Calculations on tricarbonyl(trimethylenemethane)ruthenium adsorbed on a full inhibitor layer of butanethiol (bound by BuSH + OH* → C4H9S* + H2O; 3.0 per nm²) on hydroxylated monoclinic ZrO2(-111), with 4.5 bridging OH per nm² (1.33 nm² cell) with r2SCAN+rVV10 yield a shortest distance from the molecule's O to the surface's Zr of 2.81 angstrom, a Δz of the precursor's Ru from the undisturbed layer's top heavy atom, positive above it of -1.8 angstrom and a total Bader charge of the adsorbed molecule of -0.05 e.